Calculated properties

Calculations on Sr3Ce2ThN6 (C2/m) with r²SCAN shifted to the HSE06 gap yield a refractive index at 589 nm (perpendicular to the ab plane) of 2.90, a refractive index at 589 nm (along a) of 3.51 and a refractive index at 589 nm (along b) of 3.52.